First-principles data

With r²SCAN, we obtain for AuPdLa$_{2}$Ge$_{2}$ in P-6m2 a resistivity times mean free path along worst axis of 330 ×10⁻¹⁶ Ω m². With r²SCAN, we obtain for ZnAgF$_{3}$ in Cmcm an energy of formation of -1.97 eV per atom.